{"formula": "InGaZnO4 (amorphous, low density, 5.24 g/cm³)", "case": "Zn atom (bonded to 4 O; 3.33 Å from the defect) at interstitial H (charge -1; as H on metal; nearest metals In at 1.8 Å, In at 2.9 Å, Zn at 3.3 Å, In at 3.4 Å and Zn at 3.5 Å)", "xc": "r2SCAN", "remark": "not checked against measurements; a learned potential made the glass; usually not the lowest form at this charge; without the cell's charged background, about 0.2 eV higher per unit of positive charge; with the core hole its sign may differ", "initial-state Zn 1s core-level shift (CLS) from the mean Zn binding energy in the defect-free film [eV]": 0.02, "initial-state contribution to the Zn 1s binding energy shift, referenced to the same atom with no defect present [eV]": -0.06}
{"formula": "amorphous In-Zn-O with In:Zn = 1:3", "case": "Zn atom (bonded to 4 O; 2.25 Å from the defect) at an O vacancy (charge +2; the missing O was bonded to 1 In and 3 Zn; nearest metals In at 2.1 Å, Zn at 2.3 Å, Zn at 2.7 Å, Zn at 3.1 Å and Zn at 3.2 Å)", "xc": "r2SCAN", "remark": "not checked against measurements; a learned potential made the glass; without the cell's charged background, about 0.2 eV higher per unit of positive charge; with the core hole its sign may differ", "initial-state Zn 1s core-level shift (CLS) from the mean Zn binding energy in the defect-free film [eV]": 0.78, "initial-state contribution to the Zn 1s binding energy shift, referenced to the same atom with no defect present [eV]": 0.44}
{"formula": "amorphous oxide with a metal composition of In:Ga:Zn = 1:1:2", "case": "Zn atom (bonded to 4 O; 3.35 Å from the defect) at an O vacancy (charge +2; the missing O was bonded to 1 In, 1 Ga and 2 Zn; nearest metals Zn at 1.8 Å, In at 2.3 Å, Zn at 2.5 Å, Zn at 3.0 Å and Ga at 3.1 Å)", "xc": "r2SCAN", "remark": "not checked against measurements; a learned potential made the glass; includes a lasting rearrangement of the glass; without the cell's charged background, about 0.2 eV higher per unit of positive charge; with the core hole its sign may differ", "initial-state Zn 1s core-level shift (CLS) from the mean Zn binding energy in the defect-free film [eV]": 0.13, "initial-state contribution to the Zn 1s binding energy shift, referenced to the same atom with no defect present [eV]": 0.30}
{"formula": "amorphous oxide with a metal composition of In:Ga:Zn = 1:1:4", "case": "Zn atom (bonded to 4 O; 2.43 Å from the defect) at an O vacancy holding one H (charge -1; as H on metal; the missing O was bonded to 1 In, 1 Ga and 2 Zn; nearest metals Zn at 1.6 Å, In at 1.6 Å, Zn at 2.1 Å, Zn at 2.4 Å and Ga at 2.9 Å)", "xc": "r2SCAN", "remark": "not checked against measurements; a learned potential made the glass; it may ionize in a larger cell; metals trap two of the electrons, and in HSE06 such forms are almost never as stable as charge +1; without the cell's charged background, about 0.2 eV higher per unit of positive charge; with the core hole its sign may differ", "initial-state Zn 1s core-level shift (CLS) from the mean Zn binding energy in the defect-free film [eV]": 0.38, "initial-state contribution to the Zn 1s binding energy shift, referenced to the same atom with no defect present [eV]": 0.24}